revPBE run on AlIn₂N₃ [Imm2] finished: calculated minimum direct energy gap = 0.667 eV